Calculated properties

When a 2D sheet of Bi3SbS6 is calculated with PBE0@PBE (remark: doubtful), the CBM depth below vacuum is 3.80 eV.